According to DFT-LDA, a neutral native Ta interstitial in Ta3TiC2Sn2 [P3m1, trigonal] (32-atom cell) has a density of states within about 0.4 eV of the Fermi energy of 0.526 states/eV per atom.

According to optB88-vdW, a neutral Nb interstitial in K2NbCl6 [P-3m1] (27-atom cell) has a density of states within about 0.4 eV of the Fermi energy of 0.569 states/eV per atom.

At the GGA-PBEsol level, Zr4RuOs3Fe4Sn4 [P-43m, cubic] shows a density of states within about 0.4 eV of the Fermi energy of 0.366 states/eV per atom and an energy of mixing ΔE_mix (reference states: ZrRuFeSn and ZrOsFeSn, both in space group P-43m) of -0.724 meV/atom.

At the HSE06 hybrid DFT level, Y3Ir7Ni2 [C2/m] shows a density of states within about 0.4 eV of the Fermi energy of 0.585 states/eV per atom.

According to r2SCAN+rVV10, Ir5In3 [Cmmm, orthorhombic] has a density of states within about 0.4 eV of the Fermi energy of 0.811 states/eV per atom.

At the GGA-PBEsol level, Ti4SiC2S [P-6m2, hexagonal] shows a density of states within about 0.4 eV of the Fermi energy of 0.340 states/eV per atom.

According to r2SCAN meta-GGA, Ba-site Lu in BaCaNi2Si2 [P4mm, tetragonal] (1 in 4) has a density of states within about 0.4 eV of the Fermi energy of 0.666 states/eV per atom.

At the GGA-PBEsol level, Fe-site Cu (next to 4 Fe and 4 Ge) in inverse Heusler Fe2CoGe (6.25% Cu) shows a density of states within about 0.4 eV of the Fermi energy of 0.658 states/eV per atom, a degree of spin polarisation around EF of -9.52 %, a total spin moment per cell of 39.67 μB and a largest local magnetic moment (spin contribution) of 2.617 μB.

At the r2SCAN+SOC level, a neutral native Cu interstitial in SrPtCuAs2 [P4/nmm, tetragonal] (30-atom cell) shows a density of states within about 0.4 eV of the Fermi energy of 0.250 states/eV per atom.

According to GGA-PBEsol, Sb-site Sn in Zr5Sb3As [P6_3/mcm, hexagonal] (1 in 12) has a density of states within about 0.4 eV of the Fermi energy of 0.538 states/eV per atom.

According to HSE06+D3(BJ), vanadium-site Sn in 1T-VS2 [P-3m1, trigonal] (1 in 9) has a density of states within about 0.4 eV of the Fermi energy of 0.123 states/eV per atom, a degree of spin polarisation around EF of 80.81 % and a largest local magnetic moment (spin contribution) of 1.793 μB.

At the HSE06 hybrid DFT level, the neutral Zn vacancy in Mg3La4Zn [P4/mmm, tetragonal] (32-atom cell) shows a density of states within about 0.4 eV of the Fermi energy of 0.829 states/eV per atom.

According to N12, La2Ni2Ga [P4/mbm, tetragonal] has a density of states within about 0.4 eV of the Fermi energy of 0.744 states/eV per atom.

At the r2SCAN+rVV10 level, neutral O in an interstitial position in Co5NiSe8 [I-4m2, tetragonal] (28-atom cell) shows a density of states within about 0.4 eV of the Fermi energy of 0.551 states/eV per atom.

At the mTASK level, Sc-site Hf in LaScTiIr2 [I-4m2, tetragonal] (1 in 5) (remark: doubtful: the average over energy may be far from the value at the Fermi level itself, and can even change the other way) shows a density of states within about 0.4 eV of the Fermi energy of 0.812 states/eV per atom.

According to r2SCAN+rVV10, Ga-site Sn in Zr5Co2Ga [I4/mcm, tetragonal] (1 in 4) has a density of states within about 0.4 eV of the Fermi energy of 1.014 states/eV per atom.

At the MS-PBEl level, CdAuSn [F-43m] shows a density of states within about 0.4 eV of the Fermi energy of 0.325 states/eV per atom.

At the r2SCAN meta-GGA level, neutral antisite Sb on the Ni sublattice in Ni3AuSb8 [R-3, rhombohedral] (48-atom cell) shows a density of states within about 0.4 eV of the Fermi energy of 0.380 states/eV per atom.

According to r2SCAN+D3(BJ)-ATM, Si-site Al (site 4 of 5) in GeSi5C6 [Cm, monoclinic] (6.67% Al) has a density of states within about 0.4 eV of the Fermi energy of 0.061 states/eV per atom.

At the HSE06 hybrid DFT level, neutral antisite Ge on the Sb sublattice in Au2GeSb [R-3m, rhombohedral] (28-atom cell) shows a density of states within about 0.4 eV of the Fermi energy of 0.396 states/eV per atom.

According to DFT-LDA, Co-site Cu in Zr5CoPb3 [P6_3/mcm, hexagonal] (1 in 4) has a density of states within about 0.4 eV of the Fermi energy of 0.886 states/eV per atom.

At the GGA-PBEsol level, Ti2Co3Ga [P-3m1, trigonal] shows a density of states within about 0.4 eV of the Fermi energy of 0.686 states/eV per atom, a degree of spin polarisation around EF of 29.74 %, a Hill shear modulus of 91.62 GPa, a Young's modulus (Voigt–Reuss–Hill average) of 237.7 GPa, an elastic stiffness c11 of 328.9 GPa and an elastic stiffness c12 of 136.2 GPa.

According to GGA-PBEsol, C substituting for N in Na3N [Pm-3m] (1 in 8) has a density of states within about 0.4 eV of the Fermi energy of 0.618 states/eV per atom.

According to GGA-PBEsol, the neutral Co vacancy in LuCo3B2 [P6/mmm, hexagonal] (36-atom cell) has a density of states within about 0.4 eV of the Fermi energy of 0.582 states/eV per atom.